Computed values

InAl2P3 (space group P3m1) | MACE-MPA-0 (machine-learned potential) | formation energy -0.47 eV/atom
N2TaW (space group P-6) | SevenNet-0 (machine-learned potential) | formation energy -0.51 eV/atom